First-principles data

K4NaCl5 [I4/mmm], at 4 GPa | GGA-PBE | enthalpy relative to the I4/m phase: 7.890 meV atom⁻¹